greenockite (cadmium monosulfide), +1% biaxial strain in the (11-20) plane by MACE-MPA-0 (machine-learned potential) → energy relative to the unstrained cell 1.177 meV/atom, mean in-plane stress, positive in tension 0.730 GPa
C<sub>2</sub>N<sub>2</sub>TiV<sub>3</sub> in No. 139 by r²SCAN+SOC → density of states within about 0.2 eV of the Fermi level 0.603 states/eV per atom
NaAlSiSe4 in I-4 by HSE12 → computed smallest direct gap 4.192 eV, hole mass (harmonic mean over directions) 1.199 m_e, shear modulus (Hill average) 12.91 GPa, Young's modulus (Hill average) 32.96 GPa, elastic constant C11 49.58 GPa, elastic constant C12 11.35 GPa
CoGa<sub>2</sub> in No. 123, +1% biaxial strain in the (110) plane by rev-vdW-DF2 → volume 15.0 Å³/atom
HfP<sub>2</sub>Ru<sub>2</sub> in No. 139 by rSCAN → energy of formation -0.85 eV/atom
LuScInF7 in Amm2 by r²SCAN → volume 15.3 Å³/atom
Ba<sub>3</sub>Cd<sub>2</sub>Mg<sub>3</sub>Pd<sub>3</sub>Zn in No. 8 by r²SCAN → volume 27.8 Å³/atom
F<sub>6</sub>PbRh in No. 148 by vdW-DF-cx → density of states within about 0.2 eV of the Fermi level 0.854 states/eV per atom, spin polarisation near the Fermi level -72.15 %, largest spin moment on one atom 0.548 μB